Calculated properties

Within DFT (LDA), FeIr3 (#194) (remark: not the ground state) is found to have a calculated VBM–CBM gap of 0.0 eV.

Within DFT-PBEsol, ZrPtPdMg (#216) is found to have an elastic stiffness coefficient c44 of 59.98 GPa, an orientationally averaged unscreened plasma frequency of 5.380 eV, a directionally averaged resistivity–mean free path product of 9.497 10⁻¹⁶ Ω m², a νH of 0.381, a longitudinal sound velocity vl (polycrystalline) of 4.449 km s⁻¹ and a shear sound speed (polycrystalline) of 1.952 km s⁻¹.

β-Sn (+1.5% uniaxial strain along [110]) was studied in PET-OMat-S (machine-learned potential), where its strain energy equals 1.033 meV atom⁻¹ and its uniaxial normal stress (compression negative) equals 0.759 GPa.

Within PET-OMat-S (machine-learned potential), SrScPt2Ga4 (#38) is found to have a Voigt–Reuss–Hill shear modulus of 32.01 GPa, a Young's modulus E in the Hill approximation of 84.51 GPa, a νH of 0.320, a longitudinal sound velocity vl (polycrystalline) of 3.730 km s⁻¹, a shear sound speed (polycrystalline) of 1.918 km s⁻¹ and a Debye temperature derived from elastic moduli of 239.1 K.